Computed values

compound	space group	system	theory	binding energy per atom relative to free atoms [eV/atom]	experiment
trigonal Cs<sub>3</sub>Bi<sub>2</sub>I<sub>6</sub>Cl<sub>3</sub>	P-3m1, #164	-	r2SCAN	2.58	-
L21 Rh<sub>2</sub>MnSn	-	-	r2SCAN	4.94	-
ferruccite (NaBF<sub>4</sub>)	Cmcm, #63	using the r²SCAN-relaxed structure	diffusion Monte Carlo	5.01	-
HgIn2S4	Fd-3m	-	r2SCAN	3.08	-
orthorhombic CaMgSi	Pnma, #62	-	r2SCAN	3.32	-
TaCl5	C2/m	-	r2SCAN	4.00	-
MnPSe3	R-3	-	r2SCAN+rVV10	3.53	-
monoclinic Tl<sub>2</sub>SnS<sub>3</sub>	C2/m, #12	-	r2SCAN	3.22	-
tetragonal MgF<sub>2</sub>	-	using the r²SCAN-relaxed structure	AFQMC	4.99	cohesive energy = 4.91 eV per atom (heats of formation)
hexagonal LaCu<sub>2</sub>	P6/mmm, #191	-	r2SCAN+rVV10	4.34	-
corundum-type Mg<sub>4</sub>Nb<sub>2</sub>O<sub>9</sub>	-	-	r2SCAN+rVV10	6.14	-
CrB-type ZrPt	-	-	r2SCAN+rVV10	7.24	-
BIBO (BiB<sub>3</sub>O<sub>6</sub>)	-	-	r2SCAN	6.09	-
cubic Mg<sub>2</sub>Si	Fm-3m, #225	using the r²SCAN-relaxed structure	AFQMC	2.83	-
fangite (Tl<sub>3</sub>AsS<sub>4</sub>)	-	-	r2SCAN	2.99	-
MnGa4	Im-3m	-	r2SCAN+rVV10	3.26	-